DFT results

Ti2MoCo (P4/mmm, #123) by GGA-PBEsol -> electronic DOS in a window of about ±0.4 eV centered on the Fermi energy 0.861 states/eV per atom, spin polarization P close to the Fermi level 0.53 %, maximum site-projected spin moment 0.131 μB
NiPtCu12 (P-1, #2) by HSE06 -> electronic DOS in a window of about ±0.4 eV centered on the Fermi energy 0.270 states/eV per atom, energy of mixing ΔE_mix (reference states: NiCu6 and PtCu6, both in space group C2/m) -6.023 meV atom⁻¹